crystal & system & method & remark & result \\
\hline
HCl-adsorbed a-HfO$_{2}$ (10.0 HCl/nm², initially bare surface) & A = 1.20 nm² per surface cell & r²SCAN+rVV10 & a rebuilt layer, which a real surface needn't reach; one patch of a glass that a learned potential made & mean Bader charge before the modification, lifted surface Hf bonded to 6 Cl of the added atoms 2.67 e; mean Bader charge after the modification, lifted surface Hf bonded to 6 Cl of the added atoms 2.46 e \\
initially bare Cu(111), after adsorbing 18.2 N per nm² & 0.66 nm² cell & r²SCAN+rVV10 & a rebuilt layer, which a real surface needn't reach & mean Bader charge before the modification, lifted surface Cu bonded to 2 N of the added atoms -0.01 e; mean Bader charge after the modification, lifted surface Cu bonded to 2 N of the added atoms 0.55 e; average length of the intact Cu–Cu back bonds before surface modification, for a lifted surface Cu that binds 2 added N 2.513 Å; mean length after the modification step of the back bonds to copper that remain intact, at a lifted surface copper atom bonded to 2 of the added nitrogen atoms 2.615 Å \\
initially bare Al(111), after adsorbing 3.6 F per nm² & 0.83 nm² cell & r²SCAN+rVV10 & a rebuilt layer, which a real surface needn't reach & mean QTAIM (Bader) atomic charge in the starting surface, surface Al subsequently bonded to 1 added F 0.01 e; mean Al–Al back-bond length before modification, for back bonds that stay intact, surface Al bonded to 1 of the added F 2.833 Å; average length of the unbroken Al–Al back bonds after surface modification, for surface Al atoms with 1 added F attached 2.897 Å \\
fluorine-modified amorphous InGaZnO$_{4}$ (bare starting surface, 1.7 substitutions/nm², each replacing one O with 2 F) & A = 1.16 nm² per surface cell & r²SCAN+rVV10 & one patch of a glass that a learned potential made & mean QTAIM (Bader) atomic charge in the starting surface, surface In subsequently bonded to 1 added F 1.88 e; avg. Bader partial charge, surface In carrying 1 added F, after modification 1.94 e; average backbond length to O before the modification for surface In bound to 1 of the added F (intact backbonds only) 2.101 Å; average length of the unbroken In–O back bonds after surface modification, for surface In atoms with 1 added F attached 2.086 Å \\
initially bare wurtzite ZnO(10-10), after adsorbing 6.0 HCl per nm² & 1.34 nm² cell & r²SCAN+rVV10 & - & mean QTAIM (Bader) atomic charge in the starting surface, surface O subsequently bonded to 1 added H -1.24 e; avg. Bader partial charge, surface O carrying 1 added H, after modification -1.26 e; average backbond length to Zn before the modification for surface O bound to 1 of the added H (intact backbonds only) 1.885 Å; average length of the unbroken O–Zn back bonds after surface modification, for surface O atoms with 1 added H attached 2.031 Å \\
GaN(10$\bar{1}$0) (initially clean) + 2.0 HCl(ads) per nm² & A = 0.99 nm² per surface cell & r²SCAN+rVV10 & - & mean QTAIM (Bader) atomic charge in the starting surface, surface N subsequently bonded to 1 added H -1.59 e; avg. Bader partial charge, surface N carrying 1 added H, after modification -1.51 e; average backbond length to Ga before the modification for surface N bound to 1 of the added H (intact backbonds only) 1.858 Å; average length of the unbroken N–Ga back bonds after surface modification, for surface N atoms with 1 added H attached 1.935 Å \\
initially clean rutile SnO$_{2}$(110) with 7.0 adsorbed HCl molecules per nm² & A = 1.29 nm² per surface cell & r²SCAN+rVV10 & a rebuilt layer, which a real surface needn't reach; sensitive to the slab's thickness & mean QTAIM (Bader) atomic charge in the starting surface, surface O subsequently bonded to 1 added H -1.22 e; avg. Bader partial charge, surface O carrying 1 added H, after modification -1.29 e; average backbond length to Sn before the modification for surface O bound to 1 of the added H (intact backbonds only) 1.978 Å; average length of the unbroken O–Sn back bonds after surface modification, for surface O atoms with 1 added H attached 2.072 Å \\
initially bare AlN(10$\bar{1}$0), after replacing 2.2 N per nm² by 3 Cl each & A = 0.93 nm² per surface cell & r²SCAN+rVV10 & - & mean QTAIM (Bader) atomic charge in the starting surface, surface Al subsequently bonded to 1 added Cl 2.45 e; avg. Bader partial charge, surface Al carrying 1 added Cl, after modification 2.49 e; average backbond length to N before the modification for surface Al bound to 1 of the added Cl (intact backbonds only) 1.837 Å; average length of the unbroken Al–N back bonds after surface modification, for surface Al atoms with 1 added Cl attached 1.873 Å \\
clean (100) surface of cubic TaN after uptake of 10.4 O atoms/nm² & A = 0.77 nm² per surface cell & r²SCAN+rVV10 & a rebuilt layer, which a real surface needn't reach; r2SCAN+rVV10's magnetism here may be an artefact; the slab may be too thin; the starting surface has a lower form & mean Bader charge before the modification, lifted surface Ta bonded to 3 O of the added atoms 1.90 e; mean Bader charge after the modification, lifted surface Ta bonded to 3 O of the added atoms 2.79 e; initial mean length of the Ta–N back bonds that survive modification, for surface Ta that ends up lifted and bonded to 3 added O 2.222 Å; average length of the remaining back bonds to N on the modified surface, for lifted surface Ta binding 3 added O 2.198 Å \\
fluorinated ZrO$_{2}$($\bar{1}$11) (monoclinic, rearranged, with F) following O → 2 F substitution at 0.8 sites/nm² & A = 1.33 nm² per surface cell & r²SCAN+rVV10 & a rebuilt layer, which a real surface needn't reach & mean QTAIM (Bader) atomic charge in the starting surface, surface Zr subsequently bonded to 1 added F 2.76 e; avg. Bader partial charge, surface Zr carrying 1 added F, after modification 2.78 e; initial average length of the back bonds to fluorine and oxygen left intact by the modification, for surface zirconium that binds 1 of the introduced fluorine atoms 2.167 Å; average length of intact back bonds to F and O after modification, for surface Zr bonded to 1 added F 2.165 Å \\
(101) surface of anatase TiO$_{2}$, initially clean, following adsorption of 5.2 HBr nm⁻² & A = 1.16 nm² per surface cell & r²SCAN+rVV10 & - & mean QTAIM (Bader) atomic charge in the starting surface, surface O subsequently bonded to 1 added H -1.04 e; avg. Bader partial charge, surface O carrying 1 added H, after modification -1.24 e; average backbond length to Ti before the modification for surface O bound to 1 of the added H (intact backbonds only) 1.829 Å; average length of the unbroken O–Ti back bonds after surface modification, for surface O atoms with 1 added H attached 1.982 Å \\
H/diamond(100), coverage 23.7 H nm⁻², adsorbed on the clean 2×1 reconstruction with symmetric dimers & A = 1.01 nm² per surface cell & r²SCAN+rVV10 & a rebuilt layer, which a real surface needn't reach; r2SCAN+rVV10's magnetism here may be an artefact & mean Bader charge before the modification, lifted surface C bonded to 3 H of the added atoms -0.04 e; mean Bader charge after the modification, lifted surface C bonded to 3 H of the added atoms 0.03 e \\
α-Al$_{2}$O$_{3}$(0001) (initially bare) after replacement of 7.3 O/nm² with 2 F per O & A = 1.37 nm² per surface cell & r²SCAN+rVV10 & a rebuilt layer, which a real surface needn't reach & mean QTAIM (Bader) atomic charge in the starting surface, surface Al subsequently bonded to 1 added F 2.60 e; avg. Bader partial charge, surface Al carrying 1 added F, after modification 2.60 e; average backbond length to O before the modification for surface Al bound to 1 of the added F (intact backbonds only) 1.902 Å; average length of the unbroken Al–O back bonds after surface modification, for surface Al atoms with 1 added F attached 1.896 Å \\
initially bare CoSi2(111), ending in a Si-Co-Si trilayer, after adsorbing 8.2 H per nm² & A = 1.10 nm² per surface cell & r²SCAN+rVV10 & - & mean QTAIM (Bader) atomic charge in the starting surface, surface Si subsequently bonded to 1 added H 0.41 e; avg. Bader partial charge, surface Si carrying 1 added H, after modification 0.88 e; average backbond length to Co before the modification for surface Si bound to 1 of the added H (intact backbonds only) 2.264 Å; average length of the unbroken Si–Co back bonds after surface modification, for surface Si atoms with 1 added H attached 2.216 Å \\
initially bare MgO(100), after replacing 0.7 O per nm² by 2 F each & 1.41 nm² cell & r²SCAN+rVV10 & - & mean QTAIM (Bader) atomic charge in the starting surface, surface Mg subsequently bonded to 1 added F 1.74 e; avg. Bader partial charge, surface Mg carrying 1 added F, after modification 1.75 e; average backbond length to O before the modification for surface Mg bound to 1 of the added F (intact backbonds only) 2.097 Å; average length of the unbroken Mg–O back bonds after surface modification, for surface Mg atoms with 1 added F attached 2.067 Å \\
Br-substituted hydroxylated β-Ga$_{2}$O$_{3}$(010) (11.6 OH/nm² replaced, out of 5.8 terminal and 5.8 bridging OH/nm²) & A = 1.37 nm² per surface cell & r²SCAN+rVV10 & a rebuilt layer, which a real surface needn't reach & mean Bader charge before the modification, lifted surface Ga bonded to 4 Br of the added atoms 1.95 e; mean Bader charge after the modification, lifted surface Ga bonded to 4 Br of the added atoms 1.40 e \\